compound; case; theory; remark; result
Ga–As bond cleavage in Ga(OH)2(H2O)-AsH2 (a cluster model of GaAs) by HF in aqueous solution; 3 further explicit waters, etchant at 1 mol/L, a path on which the metal first binds the new group; r²SCAN-D4/SMD//B3LYP-D4; "this method missed its lab check; includes the metal's uptake of water; the metal may hold too few waters"; ΔG(separated reactants → Int2) at 25 °C, with the bond still intact and a new ligand other than water on the metal -8.0 kJ mol⁻¹
the aqueous cleavage of the Si-N bond of Si(NHSiH3)2(OH)-NHSiH3 (a cluster model of silicon nitride) by HF with HCl; 3 further explicit waters, etchant at 1 mol/L, its parts already together, associative path; LC-ωPBE-D3(BJ)/SMD//B3LYP-D4; this method missed its lab check; "Gibbs free energy of the second intermediate (adduct) relative to the separated reactants at 25 °C -9.8 kJ mol⁻¹; Gibbs free energy of the third intermediate (adduct) relative to the separated reactants at 25 °C -32.9 kJ mol⁻¹"